Ni3PtSr2 in R-3m, No. 166 by SG4 -> mean density of states in a window of roughly ±0.2 eV centred on E_F 0.855 states/eV per atom
Ni2Pd6Fe in Fmmm, No. 69 by r2SCAN meta-GGA -> mean density of states in a window of roughly ±0.2 eV centred on E_F 0.655 states/eV per atom, spin polarization around the Fermi energy -60.02 %, largest atomic spin magnetic moment 3.419 μ_B